DFT results

* amorphous SiO2 with 4.1 OH per nm², reaction O-H* + SiMe2Cl2 → O-SiMe2Cl* + HCl (SiMe2Cl2 = dichlorodimethylsilane), 1.45 nm² cell, gas at 10 Pa: transition-state theory on r²SCAN+rVV10 (remark: this method missed its lab check on sticking probabilities; one patch of a glass that a learned potential made; the reference surface relaxed to a lower form; the slab has a lower form) log10 of the backward rate constant (s⁻¹) at 250 °C 2.7, log10 of the reaction probability at 250 °C -8.0
* bare Mo(110), reaction Hf(NMe2)4 → C8H23HfN4* + H* (by C-H scission; Hf(NMe2)4 = tetrakis(dimethylamido)hafnium) at a full inhibitor layer of pyridine (bound by pyridine → C5H4N* + ½ H2; 4.6 per nm²), 1.54 nm² cell, gas at 10 Pa: transition-state theory on r²SCAN+rVV10 (remark: not checked against measurements; a product has no bond to the surface, and might desorb; with estimated vibrations) log10 of the backward rate constant (s⁻¹) at 250 °C 0.2
* hydroxylated monoclinic ZrO2(-111) with 4.5 bridging OH nm⁻², reaction [C2H5O]* + Hf(NMe2)4 → NMe2* + [C2H5O]Hf(NMe2)3 (Hf(NMe2)4 = tetrakis(dimethylamido)hafnium) at a full inhibitor layer of ethanol (bound by EtOH + OH* → C2H5O* + H2O; 4.5 per nm²), 1.33 nm² cell, gas at 10 Pa: transition-state theory on HSE06-D3(BJ)//r²SCAN+rVV10 (remark: not checked against measurements; from a constrained structure, not a true saddle; other bonds change too; with estimated vibrations) log10 of the backward rate constant (s⁻¹) at 250 °C 6.2
* amorphous Al2O3 with 7.2 OH/nm², reaction [CH3O3S]* + MoCl5 → Cl* + [CH3O3S]MoCl4 at a full inhibitor layer of methanesulfonic acid (bound by MeSO3H + OH* → CH3SO3* + H2O; 3.6 per nm²), 1.11 nm² cell, gas at 10 Pa: transition-state theory on r²SCAN+rVV10 (remark: not checked against measurements; from a constrained structure, not a true saddle; in the adsorbed product the ligand only bridges to the surface; one patch of a glass that a learned potential made; the slab has a lower form; the true top may be higher; with estimated vibrations) log10 of the backward rate constant (s⁻¹) at 400 °C 6.4
* bare W(110), reaction [CH3S]* + Mo(CO)6 → [CH3S]Mo(CO)5* + CO at a full inhibitor layer of methanethiol (bound by MeSH → CH3S* + ½ H2; 8.1 per nm²), 1.48 nm² cell, gas at 10 Pa: transition-state theory on optB88-vdW//r²SCAN+rVV10 (remark: not checked against measurements; a higher saddle may lie on the way; a product has no bond to the surface, and might desorb; from a constrained structure, not a true saddle; with estimated vibrations) log10 of the backward rate constant (s⁻¹) at 250 °C -1.7
* wurtzite CoO(0001) with 5.7 bridging OH per nm² (a model of cobalt's native oxide), reaction [C4H9S]* + MoCl5 → Cl* + [C4H9S]MoCl4 at a full inhibitor layer of butanethiol (bound by BuSH + OH* → C4H9S* + H2O; 5.7 per nm²), 1.40 nm² cell, gas at 10 Pa: transition-state theory on optB88-vdW//r²SCAN+rVV10 (remark: not checked against measurements; a higher saddle may lie on the way; from a constrained structure, not a true saddle; in the adsorbed product the ligand only bridges to the surface; its electronic state is in doubt; other bonds change too; this method nearly closes the oxide's gap; with estimated vibrations) log10 of the backward rate constant (s⁻¹) at 400 °C 10.4
* NH2/NH-terminated amorphous Si3N4 (4.3 NH2/nm², 4.3 NH/nm²), reaction N-H* + SiMe2Cl2 → N-SiMe2Cl* + HCl (SiMe2Cl2 = dichlorodimethylsilane), 1.16 nm² cell, gas at 10 Pa: transition-state theory on ωB97M-V//r²SCAN+rVV10 (remark: r2SCAN+rVV10 missed its lab check on sticking probabilities; its edge-sharing tetrahedra may be unusually reactive; one patch of a glass that a learned potential made; other bonds change too; the adsorbed by-product has given its proton to another atom; the slab has a lower form) log10 of the backward rate constant (s⁻¹) at 250 °C -0.2
* a-HfO2 (6.7 OH/nm²) after dissociative adsorption of MoOCl4 into MoOCl3* and Cl*, reaction MoOCl3* + H2 → MoHOCl2* + HCl, 1.19 nm² cell, gas at 10 Pa: transition-state theory on rev-vdW-DF2//r²SCAN+rVV10 (remark: not checked against measurements; a lower path may exist; one patch of a glass that a learned potential made; other bonds change too; the precursor's own reaction is doubtful; the reference surface relaxed to a lower form) log10 of the backward rate constant (s⁻¹) at 250 °C 8.0
* pristine Cu(111), reaction C8H17S* → C8H17* + S* at a full inhibitor layer of 1-octanethiol (bound by OctSH → C8H17S* + ½ H2; 6.1 per nm²), 1.48 nm² cell: transition-state theory on rev-vdW-DF2//r²SCAN+rVV10 (remark: r2SCAN+rVV10 missed its lab check on layers' densities and losses; the products may lie far above their lowest places) log10 of the backward rate constant (s⁻¹) at 250 °C 12.2
* (0001)-oriented AlN (uppermost Al sites ¾ NH2, ¼ NH3) with N-bound MoF5 left by HF elimination between MoF6 and a surface N-H group, reaction MoF5* + H2 → MoHF4* + HF, 1.00 nm² cell, gas at 10 Pa: transition-state theory on ωB97M-V//r²SCAN+rVV10 (remark: not checked against measurements; a lower path may exist; the adsorbed by-product has given its proton to another atom; the polar slab has an unscreened field; the precursor's own reaction is doubtful; the reference surface relaxed to a lower form) log10 of the backward rate constant (s⁻¹) at 250 °C 6.8
* pristine Ru(0001), reaction Hf(NEtMe)4 → C12H31HfN4* + H* (by C-H scission; Hf(NEtMe)4 = tetrakis(ethylmethylamido)hafnium) at a full inhibitor layer of 3-hexyne (bound by hexyne → C6H9* + ½ H2; 3.2 per nm²), less one molecule per cell,, 1.57 nm² cell, gas at 10 Pa: transition-state theory on optB88-vdW//r²SCAN+rVV10 (remark: not checked against measurements; a product has no bond to the surface, and might desorb; an unconfirmed saddle; with estimated vibrations) log10 of the backward rate constant (s⁻¹) at 250 °C 9.2
* clean (100)-oriented TiN surface, reaction [C4H10N]* + Ru(tmm)(CO)3 → [C4H10N]Ru(tmm)(CO)2* + CO (Ru(tmm)(CO)3 = tricarbonyl(trimethylenemethane)ruthenium) at a full inhibitor layer of butylamine (bound by BuNH2 → C4H10N* + ½ H2; 5.6 per nm²), less one molecule per cell,, 1.78 nm² cell, gas at 10 Pa: transition-state theory on rev-vdW-DF2//r²SCAN+rVV10 (remark: not checked against measurements; a higher saddle may lie on the way; a spectator ligand has slipped on or left its metal; an unconfirmed saddle; with estimated vibrations) log10 of the backward rate constant (s⁻¹) at 250 °C 9.2, log10 of the reaction probability at 250 °C -25.8
* amorphous TiO2 with 4.1 OH/nm², reaction [C6H6N]* + MoCl5 → Cl* + [C6H6N]MoCl4 at a full inhibitor layer of aniline (bound by aniline + OH* → C6H6N* + H2O; 2.7 per nm²), 1.46 nm² cell, gas at 10 Pa: transition-state theory on optB88-vdW//r²SCAN+rVV10 (remark: not checked against measurements; from a constrained structure, not a true saddle; in the adsorbed product the ligand only bridges to the surface; one patch of a glass that a learned potential made; the products lie above the transition state; with estimated vibrations) log10 of the backward rate constant (s⁻¹) at 400 °C 11.7
* clean (001) surface of C54-TiSi2, reaction [C2H3O2]* + Ru(tmm)(CO)3 → [C2H3O2]Ru(tmm)(CO)2* + CO (Ru(tmm)(CO)3 = tricarbonyl(trimethylenemethane)ruthenium) at a full inhibitor layer of acetic acid (bound by AcOH → C2H3O2* + H*; 3.2 per nm²), less one molecule per cell,, 1.57 nm² cell, gas at 10 Pa: transition-state theory on optB88-vdW//r²SCAN+rVV10 (remark: not checked against measurements; an unconfirmed saddle; the slab has a lower form; with estimated vibrations) log10 of the backward rate constant (s⁻¹) at 250 °C 12.5, log10 of the reaction probability at 250 °C -10.7
* (0001) facet of hexagonal La2O3 bearing 10.0 hydroxyl (OH) groups per square nanometer, reaction HfCl4 → HfCl3* + Cl*, 1.20 nm² cell, gas at 10 Pa: transition-state theory on rev-vdW-DF2//r²SCAN+rVV10 (remark: this method missed its lab check on sticking probabilities; other bonds change too; the slab has a lower form; the surface has many forms, and lower ones may exist) log10 of the backward rate constant (s⁻¹) at 250 °C 3.2
* Cu2O(100) with 5.6 bridging OH per 100 Å² (model for the native oxide on copper), reaction [C2H5O]* + MoCl5 → Cl* + [C2H5O]MoCl4 at a full inhibitor layer of ethanol (bound by EtOH + OH* → C2H5O* + H2O; 5.6 per nm²), 1.43 nm² cell, gas at 10 Pa: transition-state theory on r²SCAN+rVV10 (remark: not checked against measurements; from a constrained structure, not a true saddle; other bonds change too; with estimated vibrations) log10 of the backward rate constant (s⁻¹) at 400 °C 6.2